First-principles data

With RPBE, we obtain for S diffusion in fcc Ag (bulk) (remark: the same calculation in r2SCAN missed its lab check) an energy of the substitutional S above the most stable state of S there of 0.00 eV, an energy of the pair of substitutional S and a vacancy on Ag sites above the most stable state of S there of 0.46 eV and an energy of the S interstitial or interstitialcy above the most stable state of S there of 1.12 eV.